Calculated properties

An In atom (with a share of the trapped electrons; neighbours O at 2.18, 2.24 and 2.40 Å; nearest metal Ga at 2.77 Å; 2.56 Å from the defect) at an O vacancy holding one H (charge -1; as H on metal; the missing O was bonded to 1 In, 1 Ga and 1 Zn; nearest metals Ga at 1.8 Å, Zn at 2.1 Å, In at 2.6 Å, Zn at 2.7 Å and Zn at 3.3 Å) in InGaZnO4 in the amorphous phase was studied in HSE06 on r2SCAN geometries (remark: such values missed their lab check, which had only other elements; a learned potential made the glass; it may ionize in a larger cell; metals trap two of the electrons, and in HSE06 such forms are almost never as stable as charge +1; includes a lasting rearrangement of the glass), where its indium-115 quadrupolar coupling C_Q equals -371 MHz and its electric-field-gradient (EFG) asymmetry η equals 0.79.